With r²SCAN, we obtain for Cu2InGaO4 [P-3m1] (at 300 K) a κL along a of 10 W/(m·K), a b-axis lattice thermal conductivity of 10 W/(m·K) and a c-axis phonon thermal conductivity kph of 22 W/(m·K).